When triclinic Ca₂AsP₇ [P1] is calculated with r2SCAN meta-GGA, the electron effective mass is 0.69 electron masses.
We ran SevenNet-0 (machine-learned potential) on orthorhombic CuPdLaCa [Amm2] and found that its bulk modulus is 50 GPa.
We ran HSE06 hybrid DFT on tetragonal Mn₃VNb₂ [P4/mmm] (biaxially strained by +3% in the (110) plane) (remark: without LO-TO splitting) and found that its highest zone-center phonon is 339 cm⁻¹.
When monoclinic Zr₂HfSSe₅ [Cm] is calculated with rVV10, the volume is 25.5 Å³ per atom.